Calculated properties

formula; space group; system; method; remark; result
gaseous Ni(Me-amd)Cl; -; Me-amd: N,N'-dimethylacetamidinate; ωB97X-D3(BJ); -; dipole moment 6.58 D
bare α-Al2O3(0001); -; ordered monolayer of the carboxylic acid C8H8O2 (R-COOH → RCOO* + H*, R = benzyl, H* on a surface anion), 5.11 molecules per nm², 2 per cell; rev-vdW-DF2; "this kind of calculation missed its lab check; such changes were mostly too negative; includes a rearrangement of the surface"; change in work function on coating (the step in the vacuum level, with no band bending) -0.81 eV
the reaction Al(CH3)2Cl* → Al(CH3)2* + Cl* on Al-terminated γ-TiAl(110) precovered with 3.7 CH3CH(CH3)O per nm²; -; 1.37 nm² cell; harmonic transition-state theory on rev-vdW-DF2; "this method missed its lab check on clean surfaces' barriers; an adsorbed state may be short-lived; the layer rearranges into a higher form than its reference, and a lower one may exist; the search may have missed a lower arrangement of the layer; no saddle, as the path falls straight to the products; may be too fast, as any rise to the separated fragments isn't counted"; "log10 of the forward rate constant in s⁻¹ (200 °C) 6.8; log10 of the forward rate constant in s⁻¹ (300 °C) 7.3; log10 of the forward rate constant in s⁻¹ (400 °C) 7.6"
thermal atomic layer deposition of W on W(110) using W(CO)6, O2 and NH3, pulsed in that order; -; doses: 10 Pa for 2 s then 100 Pa for 10 s then 100 Pa for 10 s, with 5 s purges; a mean-field microkinetic model on r2SCAN+rVV10//rev-vdW-DF2 (worse than guessing on published processes); "this model missed its lab check; the model has no sink for the precursor's carbon, so any that stays limits growth; saturation is unsure, as dense layers rebuild the surface; self-limited growth, with solid W17O47 favoured"; net W growth per cycle (200 °C) 1.0 atoms/nm²
amorphous 2:3:1 indium-gallium-zinc oxide; -; "In atom (bonded to 5 O; 3.54 Å from the defect) at an O vacancy (charge 0; the missing O was bonded to 2 In, 1 Ga and 1 Zn; nearest metals Zn at 1.6 Å, Ga at 1.7 Å, In at 2.4 Å, In at 2.6 Å and In at 3.5 Å)"; HSE06 on r2SCAN geometries; "such values missed their lab check, which had only other elements; a learned potential made the glass"; quadrupole coupling C_Q of ¹¹⁵In 225 MHz
wurtzite-type AlN with magnesium substituted on 16.7% and hafnium on 16.7% of the cation sites; -; (0001) film, 0% biaxial strain, Al32Mg8Hf8N48 SQS cell, homogeneous polarization switching via the h-BN-like structure; HSE06 on r2SCAN+rVV10 geometries; not checked against measurements; switching barrier 257.6 meV per formula unit
hafnia; Pca21; vacancy-Si pair (V_{O}–Si_{Hf}), charge +1, spin 1/2, on the O site with 4 Hf at a mean 2.18 Å, about C1 symmetry, nucleus: Hf with 6 O at 2.02 to 2.26 Å, with the most spin; hybrid DFT (HSE06); "hardly checked against measurements for such a metal; the electron may be partly the host's own; the orbital term is left out, and may be large; the isotropic part lacks core polarization"; "principal ¹⁷⁷Hf hyperfine value (smallest in size) 140 MHz; principal ¹⁷⁷Hf hyperfine value (middle in size) 147 MHz; principal ¹⁷⁷Hf hyperfine value (largest in size) 179 MHz"
the gas-phase ligand exchange GaH2F + BH3 → GaH3 + BH2F; -; -; ωB97X-D3(BJ); -; "Ga-F distance (reacting bond in the first reactant) 1.76 Å; Ga-F Mayer bond order (reacting bond in the first reactant) 0.95; Hirshfeld charge on the Ga in the first reactant 0.54 e; B-H distance (reacting bond in the second reactant) 1.20 Å; B-H Mayer bond order (reacting bond in the second reactant) 0.98; Hirshfeld charge on the B in the second reactant 0.18 e"